PtSeTe, freestanding sheet, biaxial strain ε_∥ = +0.5% / LDA (VWN) / D(E) averaged from about 0.2 eV below to about 0.2 eV above E_F 0.308 states/eV per atom
ordered GaP0.5As0.5 (space group R3m, no. 160), cell parameters taken from In2PAs / PBE+D3 / frequency of the lowest Γ-point optical mode (negative values denote imaginary frequencies) 81.85 cm^-1
HfCrFe2 (space group P4/mmm), -3.6% uniaxial strain along [001], other dimensions held / PBEsol / mean nearest-neighbour (NN) spacing 2.441 angstrom / shortest Hf–X distance (X in the first shell) 2.706 angstrom / maximum distance from Hf to its first-shell neighbors 2.800 angstrom
ordered Ga0.5Al0.5N (space group P4/mmm, no. 123) / PET-MAD-S 1.6 (machine-learned potential) / atomic volume 8.8 Å^3/atom
HfCoIrSi2 (space group Cmme, no. 67) / PBEsol / calculated electronic band gap 0.00 eV
Si2CGe (space group P3m1, no. 156) / PBE / atomic volume 15.4 Å^3/atom
CdAl4O7 (space group C2/c, no. 15), -1.2% axial strain in the [100] direction / PBEsol / strain energy per atom 0.735 meV atom⁻¹ / uniaxial tensile stress (negative in compression) -1.462 GPa
ScInGa2O6 (space group R3, no. 146) / MACE-MPA-0 (machine-learned potential) / arithmetic mean of the Voigt and Reuss shear moduli 74.49 GPa / Hill-averaged Young's modulus 196.0 GPa / elastic modulus C11 299.3 GPa / elastic modulus C12 145.8 GPa / elastic modulus C13 113.2 GPa / elastic modulus C33 262.1 GPa
GeSb2S4 (space group I-4m2, no. 119) / LDA (remark: doubtful: it includes the strain energy of another functional's geometry) / total-energy difference E − E_R3m 21.38 meV atom⁻¹
Mg6SeTe5 (space group Cmmm), +1.6% biaxial strain in the (001) plane / LDA / calculated direct band gap 0.254 eV
Li3Sb (space group P4/mmm) / PBE / D(E) averaged from about 0.2 eV below to about 0.2 eV above E_F 0.456 states/eV per atom / mean Fermi speed 5.584 10⁵ m/s
CaAgZn2 (space group Fm-3m, no. 225) / MACE-MPA-0 (machine-learned potential) / formation energy from the elements -0.18 eV atom⁻¹